Calculated properties

We ran r2SCAN+rVV10 on a single Ir adatom at a B step (with a triangular microfacet), with Sb in every second site of its edge, of Ir(111) (remark: the adatom is metastable, as it's lower once it enters or rearranges the surface; the added element's arrangement is assumed) and found that its distance to the nearest Ir atom (at the step's foot) is 2.51 Å, its Bader charge (at the step's foot) is -0.16 e and its magnitude of its Hirshfeld spin moment (at the step's foot) is 0.14 μB.